Calculated properties

r2SCAN meta-GGA predicts that SrSiP2 (C2/c) has an average electron effective mass of 0.40 m₀.

r2SCAN+U gives Na2NiVF7 (sodium nickel vanadium fluoride) (Imma) a hull distance of 7 meV per atom and a crystal density of 3.48 g/cm^3.

r2SCAN meta-GGA gives the Sc-Rh-Ir-Ga compound ScRhIrGa (F-43m) a N(E_F) of 0.11 per eV per atom.

HSE06 hybrid DFT gives NiTiF6 (nickel titanium fluoride) (Fm-3m) a maximum magnitude of the atomic-sphere moment μ(Ni) of 1.78 μB.

r2SCAN meta-GGA predicts that Nb3AuC2 (niobium gold carbide) (P6_3/mmc) has a CIE L* of 80, a CIELAB a* of 0.00, a CIELAB b* (+ yellow, − blue) of 7 and a CIE 1976 a,b chroma of 7.

r2SCAN meta-GGA predicts that Mn (Im-3m) has an intraband plasma frequency of 5.94 eV, a root-mean-square Fermi velocity of 5.36 ×10⁵ m/s and a product of resistivity and mean free path of 7.68 ×10⁻¹⁶ Ω m².

r2SCAN meta-GGA gives Sr2Pt2Ga3Sn (Cm) an ε′(633 nm) of -4.9 and an imaginary part of the dielectric function at 633 nm of 14.

HSE06 hybrid DFT gives Pb2NdAl3O8 (Pn-3m) (remark: 4f levels left out) a calculated E_g^dir of 4.37 eV.

r2SCAN+U predicts that WPO5 (P2_12_12_1) has a shear modulus of elasticity of 46.1 GPa, a modulus of elasticity in tension of 112 GPa, a Poisson's ratio (μ) of 0.22, a crystal density of 4.61 g/cm^3, an incompressibility K of 55.5 GPa and an elastic anisotropy index Aᵁ of 1.2.

r2SCAN meta-GGA predicts that RbRhTeO6 (P312) has a calculated E_g^dir of 0.58 eV and a calculated E_g^SOC of 0.46 eV.

r2SCAN meta-GGA predicts that Sc5GaSb2 (scandium gallium antimonide) (I4/mcm) has a N_3d(E_F) of Sc in states/(eV·Sc atom) of 0.78, a N_4s(E_F) of Ga in states/(eV·Ga atom) of 0.011, a N_4p(E_F) of Ga in states/(eV·Ga atom) of 0.17, a N_5s(E_F) of Sb in states/(eV·Sb atom) of 0.005 and a N_5p(E_F) of Sb in states/(eV·Sb atom) of 0.058.

r2SCAN+U+rVV10 predicts that RbCrSn2Cl8 (rubidium chromium tin chloride) (P-1) has a largest sphere-integrated spin magnetisation of 2.73 μB.